[r2SCAN+rVV10] monoclinic P21/c HfO2 doped with 9.38% Ce on the cation sites, zero stress, one Hf29Ce3O64 special quasirandom structure (SQS): density ρ = 9.796 g/cm3, effective polar phonon frequency = 333 1/cm
[DFT (PBEsol)] Ta2Si as a non-crystalline solid, rapidly cooled from the liquid state (remark: a learned potential made the glass): density (ρ) = 13.2 g/cm3, volume change from the I4/mcm crystal with as many atoms (uncertain by 0.5 points or more) = 3.7 %
[r2SCAN+rVV10] Er-substituted m-phase HfO2 (P21/c) with an Er cation fraction of 18.8% and a compensating O-vacancy fraction of 4.69%, zero stress, one Hf26Er6O61 special quasirandom structure (SQS): density ρ = 9.763 g/cm3, effective polar phonon frequency = 335 1/cm
[r2SCAN+rVV10] monoclinic (P21/c) HfO2 with Ca on 3.12% of the cation sites and compensating vacancies on 1.56% of the O sites, clamped to the polar phase's (001) plane at +3% biaxial strain, in its own lowest orientation, one quasi-random Hf31CaO63 cell: density ρ = 9.768 g/cm3, effective polar phonon frequency = 334 1/cm
[r2SCAN+rVV10] Y/Ta co-substituted Hf0.5Zr0.5O2 (monoclinic, P21/c) with cation fractions of 6.25% and 6.25%, respectively, zero stress, one Hf14Zr14Y2Ta2O64 special quasirandom structure (SQS): density ρ = 7.965 g/cm3, effective polar phonon frequency = 342 1/cm
[rev-vdW-DF2] solid Zr(C5H4tBu)2Cl2, molecular crystal, space group P21, 2 formula units per primitive cell, hypothetical packing copied from the Ti analogue: density ρ = 1.506 g/cm3, unique-axis lattice constant = 12.834 Å
[r2SCAN+rVV10] polar o-phase (Pca21) Hf0.5Zr0.5O2 containing uncompensated O vacancies at a site concentration of 1.56%, film orientation (001), -2% biaxial strain, Hf16Zr16O63 simulation cell, one quasi-random structure: density ρ = 8.487 g/cm3, effective polar phonon frequency = 330 1/cm
[r2SCAN+rVV10] Mg/Hf co-substituted wurtzite GaN with cation-site fractions of 12.5% Mg and 12.5% Hf, zero stress, one Ga36Mg6Hf6N48 special quasirandom structure (SQS): density ρ = 6.382 g/cm3, effective IR-active phonon frequency for E ⊥ c = 536 1/cm, effective polar phonon frequency along the c axis = 476 1/cm